DFT results

| compound | symmetry | functional | result |
|---|---|---|---|
| Cs1 Fe1 O2 | I-42d | DFT-r2SCAN | lowest Γ-point optical phonon frequency across both magnetic orders -99 cm⁻¹ |
| F5 K2 Ni1 | P212121 | r²SCAN+U | lowest Γ-point optical phonon frequency across both magnetic orders 50 cm⁻¹; spin-induced phonon frequency shift at the Gamma point 1 cm⁻¹ |